Calculated properties

Q: What does optB88-vdW give for AlGa2B3N3As3 [P-62m] (remark: doubtful: the cell and its end members may not have kept one structure)?
A: The mixing energy relative to GaBNAs and AlBNAs in the P-6m2 structure is -4.108 meV atom⁻¹.